Formula; Case; Functional; Remark; Valence band maximum below the vacuum level [eV]
Bi2As2SeS3Te2; 2D sheet; revPBE; doubtful; 5.66